Computed values

amorphous phase of In-Ga-Zn-O with 10:1:1 cation stoichiometry, O atom (bonded to 3 In and 1 Zn; 2.55 Å from the defect) at interstitial H (charge -1; as H on metal; nearest metals In at 2.0 Å, In at 2.0 Å, In at 2.5 Å, In at 3.0 Å and Zn at 3.1 Å)
functional: r²SCAN
remark: not checked against measurements; a learned potential made the glass; usually not the lowest form at this charge; without the cell's charged background, about 0.2 eV higher per unit of positive charge; with the core hole its sign may differ
initial-state O 1s core-level shift (CLS) from the mean O binding energy in the defect-free film: -0.30 eV
initial-state O 1s core-level binding energy shift relative to the same atom in the defect-free structure: -0.25 eV

W(110) (bare) against a-Si₃N₄ terminated by NH₂ at 4.3 per nm² and NH at 4.3 per nm², initial uptake of MoCl5 after the inhibitor isopropanol (100 Pa; a full layer wherever it stays), precursor gas at 10 Pa
functional: transition-state theory on rev-vdW-DF2//r2SCAN+rVV10 (no better than guessing on published processes)
remark: this method missed its lab check on sticking probabilities; first steps on ideal surfaces, not a film's selectivity; one patch of a glass that a learned potential made; the slab has a lower form; this approach missed its lab check on selectivity; uptake on Si3N4 is rough; uptake on W(110) is rough
decadic logarithm of the uptake rate ratio r(W(110))/r(Si₃N₄) at 250 °C: 0.0
decadic logarithm of the uptake rate ratio r(W(110))/r(Si₃N₄) at 400 °C: 0.5

gaseous BMe(PH3), name: methyl(phosphine)boron
functional: PBE0-D3(BJ)//ωB97X-D3(BJ)
remark: a ground state's spin is unsure
singlet energy relative to the triplet (without ZPE): 0.28 eV

GaSb (gallium antimonide) (#216), γ-line for a rigid shift of 1/6[112̄] on the (111) plane, glide set, p = 10×10²⁰ cm⁻³
functional: r²SCAN
Burgers vector magnitude of the slip: 2.504 Å

a parallel bilayer of MoS2 in AbA BcB stacking, sites lettered from the bottom, anions in capitals
functional: HSE06 on r2SCAN+rVV10 geometries
remark: not checked against measurements
Ev(Γ) vs. top-surface vacuum level: -5.979 eV
contribution of layer 1 from the bottom to the valence band maximum: 47 %
contribution of layer 2 from the bottom to the valence band maximum: 53 %
EC(K) − E_vac,top: -4.263 eV
CBM weight on layer 1 from the bottom: 100 %
CBM weight on layer 2 from the bottom: 0.00 %

TiN (100), bare, MoO2Cl2 adsorbed on a full inhibitor layer of pyrrole (bound by pyrrole → C4H4N* + ½ H2; 3.9 per nm²), A = 1.78 nm², P = 10 Pa
functional: transition-state theory on r2SCAN+rVV10
remark: not checked against measurements; the inhibitors move aside, over an unknown barrier; with estimated vibrations
log₁₀ of the equilibrium fractional surface coverage of the undissociated molecule at 400 °C, reactions excluded: 0.0

the gas-phase reaction RuF6 → RuF5 + F
functional: ωB97M-V//PBE0-D3(BJ)
remark: not checked against measurements
BDE at 298 K: 152.1 kJ mol⁻¹
ΔrG (298 K, 1 bar): 108 kJ mol⁻¹
ΔrG (500 K, 1 bar): 78 kJ mol⁻¹
ΔrG (700 K, 1 bar): 49 kJ mol⁻¹

amorphous InGaZnO4, O atom (of a hydroxyl; neighbours In at 2.13 Å (which has 5 O), In at 2.19 Å (6 O); H at 0.979 Å; 0.98 Å from the defect) at interstitial H (charge +1; as a hydroxyl; nearest metals Zn at 2.3 Å, In at 2.5 Å, In at 2.6 Å, Ga at 2.8 Å and Zn at 3.0 Å), 1 eV broadening, energy scale calibrated to ZnO's measured peak
functional: LAK with a full core hole on r2SCAN geometries
remark: not checked against measurements; a learned potential made the glass
oxygen K-edge photoabsorption cross section at peak 1 of 2: 1.41 Mb
O K-edge XAS peak cross-section (peak 2 of 2): 0.80 Mb

methylated amorphous SiO₂ with 2.8 × 10¹⁴ Si-CH₃/cm² and 1.4 × 10¹⁴ OH/cm² (SiOCH model), reaction O-H* + SiMe3Cl → O-SiMe3* + HCl (SiMe3Cl = chlorotrimethylsilane), A = 1.45 nm², P = 10 Pa
functional: transition-state theory on r2SCAN+rVV10
remark: this method missed its lab check on sticking probabilities; one patch of a glass that a learned potential made; the slab may have a lower form
log10 of the net rate per site in s⁻¹ at 150 °C, ignoring competing reactions: -10.3
log10 of the net rate per site in s⁻¹ at 250 °C, ignoring competing reactions: -8.4
log10 of the net rate per site in s⁻¹ at 350 °C, ignoring competing reactions: -7.1
log10 of the net rate per site in s⁻¹ at 450 °C, ignoring competing reactions: -6.2

non-crystalline Si₃N₄ with 4.3 surface NH₂ and 4.3 surface NH per square nanometer, reaction N-H* + Hf(OtBu)4 → N-Hf(OtBu)3* + tBuOH (Hf(OtBu)4 = tetrakis(tert-butoxo)hafnium) at a full inhibitor layer of acetylacetone (enol) (bound by Hacac + NH2* → C5H7O2* + NH3; 3.4 per nm²), less one molecule per cell,, A = 1.16 nm², P = 10 Pa
functional: transition-state theory on optB88-vdW//r2SCAN+rVV10
remark: not checked against measurements; a higher saddle may lie on the way; crowded by its periodic images; its edge-sharing tetrahedra may be unusually reactive; one patch of a glass that a learned potential made; the slab has a lower form; with estimated vibrations
log10 of the net rate per site in s⁻¹ at 150 °C, ignoring competing reactions: -33.9
log10 of the net rate per site in s⁻¹ at 250 °C, ignoring competing reactions: -28.1
log10 of the net rate per site in s⁻¹ at 350 °C, ignoring competing reactions: -24.7

the aqueous conversion of [Ce(NO3)(H2O)8]²⁺ (capped square antiprismatic, doublet, ligand bound by 1 O) to [Ce(NO3)(H2O)7]²⁺ (capped square antiprismatic, doublet, ligand bound by 2 O), balanced by liquid water; ligand, in any protonation state: nitrate
functional: r2SCAN-D4/SMD//B3LYP-D4 with no outer waters
remark: not checked against measurements; Ce's f orbital was held fixed, which can move it by several kJ/mol
change in standard Gibbs free energy at 25 °C: -13.3 kJ mol⁻¹

dissociation step *CCHCHCCHC → *CCHCHC + *CHC on the (0001) facet of Co
functional: rev-vdW-DF2
remark: not checked against measurements
reaction energy E_rxn, non-interacting separate adsorbates: 0.03 eV

chlorinated monoclinic HfO2(-111), with 9.2 Cl per nm², reaction Hf* + 4 Cl* + NMe3(g) → Hf vacancy + HfCl4(NMe3)(g) at a top Hf atom (originally bonded to 4 O and 3 Cl), 1.31 nm² cell
functional: RPBE//r2SCAN+rVV10
remark: not checked against measurements; includes the strain of a crowded layer; may include a rearrangement of the surface
overall reaction energy, normalized per atom removed: -2.79 eV

amorphous Hf2Si2O5N2, reaction Hf-O + H2O → Hf-OH + H-O of one molecule with one Hf-O bond, at one 2.21 Å bond picked for a low transition state, with the attacked Hf bonded to 6 O, and the leaving O to 3 Hf at angles of 99° and 137° to the bond
functional: rev-vdW-DF2 on r2SCAN+rVV10 geometries
remark: not checked against measurements; a learned potential made the glass; other bonds change too; the search is unsure in glasses with a metal
ΔE(free molecule + empty glass → pre-reaction complex): -1.63 eV

aqueous Si–Si hydrolysis of the silicon model cluster SiH₂(OH)–Si(SiH₃)₃, microsolvated by 3 additional waters, in pure water, direct adduct-free channel
functional: ωB97M-V/C-PCM//B3LYP-D4
remark: this method missed its lab check; the change with temperature is unreliable
log10 of the Eyring rate constant per bond (s⁻¹) in pure water at 80 °C: -0.8
log10 of the Eyring rate constant per bond (s⁻¹) in pure water at 160 °C: 0.5

Mo(321) slab with adsorbed atomic Br
functional: r2SCAN+rVV10//rev-vdW-DF2
remark: the same calculation in rev-vdW-DF2 missed its lab check
adsorbate binding energy (negative = attractive): -4.47 eV
energy of formation from HBr(g) and H₂(g): -2.78 eV

c-silicon, interstitial Hf atom (Hfᵢ), charge +2, spin 1, about C3v symmetry, nucleus: Si with 4 Si at 2.34 to 2.45 Å and 1 Hf at 2.85 Å, 2.85 Å from the atom with the most spin, mean of 3 alike
functional: HSE
remark: the ground state is unsure; the isotropic part lacks core polarization
weakest principal silicon-29 hyperfine coupling: 1.23 MHz
²⁹Si A-tensor principal component of second-largest magnitude: 1.90 MHz
²⁹Si principal hyperfine coupling constant of largest magnitude: -18.2 MHz

the gas-phase reaction [MgBr2]2 → 2 MgBr2
functional: a collision-limit estimate on CCSD(T)//PBE0-D3(BJ)
remark: not checked against measurements
common logarithm of an upper bound on the high-pressure-limit rate constant in s⁻¹ at 200 °C: -0.8
common logarithm of an upper bound on the high-pressure-limit rate constant in s⁻¹ at 300 °C: 2.3
common logarithm of an upper bound on the high-pressure-limit rate constant in s⁻¹ at 400 °C: 4.5

gaseous CuH(dmap)⁻, singlet, anion of: (1-dimethylamino-2-propoxo)hydridocopper
functional: ωB97X-D3(BJ)
Cu–H distance (center to ligand): 1.535 Å
distance between Cu and O: 1.911 Å
distance between Cu and N: 2.654 Å
H–Cu–N angle: 111 °
H–Cu–O angle: 172 °
N–Cu–O angle: 77 °

gas-phase ion-pair process e⁻ + Fe(CO)₂(NO) → Fe(CO)₂⁺ + NO⁻ + e⁻
functional: PBE0-D3(BJ)//ωB97X-D3(BJ)
remark: not checked against measurements
0 K thermochemical threshold energy: 8.43 eV

3C-silicon carbide (#216), C monovacancy (V(C)), 3C polytype, charge +1, spin 1/2, about Cs symmetry, nucleus: Si with 3 C at 1.86 to 1.90 Å, 3.22 Å from the atom with the most spin, mean of 2 alike
functional: HSE
remark: the isotropic part lacks core polarization
²⁹Si isotropic hyperfine coupling constant: -116 MHz
²⁹Si anisotropic hyperfine parameter b (with A∥ = a + 2b): -16.9 MHz

Ru(0001), with a quarter layer of O in hcp hollows (2×2), surface Ru atom (bonded to 9 Ru, and to S of the adsorbate; 1.2 Å below the adsorbate-free surface's top heavy atom) beside intact adsorbed MeSH, coverage 0.99 per nm²
functional: r2SCAN ΔSCF on r2SCAN+rVV10 geometries
remark: its lab check passed, but had no case like this
Fermi-referenced Ru 3d5/2 XPS binding energy calibrated to a single measured peak: 279.65 eV
ΔBE(Ru 3d5/2) vs. the substrate peak: -0.34 eV
initial-state component of the Ru 3d5/2 binding energy shift with respect to the substrate line: -0.36 eV
Ru 3d5/2 final-state shift vs. the substrate line: 0.02 eV

Cu(dmap)2 adsorbed on Al-terminated θ-CuAl2(001) precovered with 1.6 dmap per nm², 1.83 nm² cell, dmap: 1-dimethylamino-2-propoxide
functional: rev-vdW-DF2
remark: this method missed its lab check on clean surfaces; the layer rearranges into a higher form than its reference, and a lower one may exist
adsorbate binding energy (negative = attractive): -3.39 eV
adsorption energy relative to that on the clean surface (positive = destabilized): 1.20 eV

a free-standing (100) film of 6 cation layers cut from α-PbO2-type (Pbcn) GeO2, indexed on a 4.3 × 5.3 × 4.8 Å cell, bare
functional: one-shot HSE06 on r2SCAN+rVV10 orbitals and geometries
remark: not checked against measurements; the k-mesh can miss a band edge
electron affinity measured from the bulk EC to the mean of the two surface vacuum levels: 6.17 eV

gas-phase dissociation ZrCpH3⁻ → ZrCpH2 + H⁻
functional: ωB97M-V//ωB97X-D3(BJ)
remark: not checked against measurements
energy change on dissociation at 0 K: 3.00 eV

HI adsorbed on the clean Ir(111) surface, undissociated, 0.98 molecules/nm²
functional: vdW-DF2
remark: the same calculation in r2SCAN+rVV10 missed its lab check; at best metastable, as a reacted form is lower in r2SCAN+rVV10
electronic adsorption energy ΔE_ads, exothermic negative: -0.33 eV

gas-phase ion-pair formation e⁻ + SiF4(NMe3) → SiF3(NMe3)⁺ + F⁻ + e⁻
functional: B2GP-PLYP-D3(BJ)//ωB97X-D3(BJ)
remark: not checked against measurements
0 K thermochemical threshold energy: 8.18 eV

free-standing TiO₂(001) thin film (rutile, P42/mnm, 16 cation layers), before adsorption
functional: r2SCAN+rVV10
remark: not checked against measurements
effective coordination number (ECoN) of cation layer 1, counted from the surface (average of the two surfaces): 3.9
effective coordination number (ECoN) of cation layer 2, counted from the surface (average of the two surfaces): 4.9
effective coordination number (ECoN) of cation layer 3, counted from the surface (average of the two surfaces): 5.3
effective coordination number (ECoN) of cation layer 4, counted from the surface (average of the two surfaces): 5.5
effective coordination number (ECoN) of cation layer 5, counted from the surface (average of the two surfaces): 5.7
effective coordination number (ECoN) of cation layer 6, counted from the surface (average of the two surfaces): 5.7

antiparallel bilayer of MgCl2 on H-MoTe2 in AbA CbA stacking, bottom-up stacking notation, uppercase anions, strained into a commensurate 1×1 cell
functional: DFT-LDA
remark: not checked against measurements
total energy referenced to the AbA BaC-stacked structure: 9.45 meV per unit cell
interlayer gap Δz between the interfacial atomic planes: 3.371 Å
electrostatic potential jump from the vacuum below to the vacuum above: 188.0 mV
interlayer C-mode frequency (rigid-layer approximation): 13.7 cm^-1
layer-breathing phonon frequency with the layers treated as rigid: 31.2 cm^-1

gas-phase dissociative ionization e⁻ + ZnMe(OEt) → ZnMe⁺ + OEt + 2 e⁻
functional: r2SCAN-D4//ωB97X-D3(BJ)
remark: not checked against measurements; a structure keeps a stray imaginary mode
0 K thermochemical threshold energy: 10.97 eV

gaseous MoHF2, name: difluorohydridomolybdenum
functional: PBE0-D3(BJ)//ωB97X-D3(BJ)
remark: not checked against measurements
vertical IP: 9.42 eV
adiabatic IE: 9.04 eV
EA_v: 0.72 eV
adiabatic electron affinity EA_ad: 1.33 eV
VDE (anion): 2.12 eV

organosilicate glass (SiCOH) with CH3/Si = 2/3 (Si₂₇C₁₈O₄₅H₅₄ model), reaction Si-CH3 + CH3OH → Si-OCH3 + CH4 of one molecule with one Si-CH3 bond, lowest of all such bonds tested
functional: PBE0-D3(BJ) on r2SCAN+rVV10 geometries
remark: the same calculation in r2SCAN+rVV10 missed its lab check on reaction energies; the glass is a bond-switching model
net reaction energy (zero at infinitely separated molecule and glass, byproduct evolved as free gas, exothermic negative): -1.31 eV